First-principles data

Crystal	Symmetry	System	Theory	Remark	Result
LuBr$_3$ (lutetium bromide)	P6$_3$/m, hexagonal	-	r2SCAN	-	bulk modulus 11 GPa
RuPd$_4$CoSi$_3$ (ruthenium palladium cobalt silicide)	Amm2, orthorhombic	-	HISS	-	volume 13 Å³/atom
CrAs$_2$ (chromium diarsenide)	P$\bar{6}$m2, hexagonal	-	PBEsol	-	lowest optical phonon at the zone centre (negative if imaginary) 168.5 cm⁻¹
Ga$_6$As$_5$Sb	P3m1, trigonal	-	PBEsol	-	energy of formation -0.3 eV/atom
ordered MgS$_{0.25}$Se$_{0.5}$Te$_{0.25}$	I$\bar{4}$2m, tetragonal	-	SCAN0	-	calculated band gap 4.4 eV
PbHg$_4$S$_5$ (lead mercury sulfide)	I4/mmm, tetragonal	at 0.5 GPa	PBEsol	-	density of states within about 0.2 eV of the Fermi level 0.318 states/eV per atom
intermetallic Ta$_2$Co$_2$Ag	P4/mbm, tetragonal	-	HSE06	-	bulk modulus 214 GPa
RbAu$_2$PSe$_4$	I222, orthorhombic	biaxially strained by +2.25% in the (001) plane, cell otherwise fixed	r2SCAN	-	calculated smallest direct gap 1.564 eV
intermetallic Cu$_3$Ag$_2$Sn	Amm2, orthorhombic	+3.6% [100] uniaxial strain	r2SCAN	-	lattice constant a 4.112 Å; lattice constant b 4.015 Å; lattice constant c 11.15 Å; density 9.473 g/cm³; mean distance to the nearest neighbour 2.635 Å; shortest distance from Cu to its first shell of neighbours 2.582 Å
In3Ga2AsSb4	R3m	-	LDA	-	calculated band gap 0.0 eV
AlB4NP4	R3m	at 20 GPa	HSE06	-	volume 10 Å³/atom
Pb$_6$STe$_5$	C2/m, monoclinic	-	HSE06	-	calculated smallest direct gap 1.021 eV
Hf$_3$SiO$_8$	I$\bar{4}$2m, tetragonal	-	r2SCAN	-	hole mass (harmonic mean over directions) 2.243 m_e
ZnI2	-	sheet	PBEsol	-	mean electron mass 0.36 m_e
SrLaInO$_4$ (strontium lanthanum indium oxide)	I4mm, tetragonal	-	HSE06	-	calculated band gap 4.3 eV
intermetallic Ir$_7$RhNi$_2$	P3m1, trigonal	uniaxial [0001] strain of +3%, laterally clamped	r2SCAN+SOC	doubtful: the average over energy may be far from the value at the Fermi level itself, and can even change the other way	density of states within about 0.2 eV of the Fermi level 1.396 states/eV per atom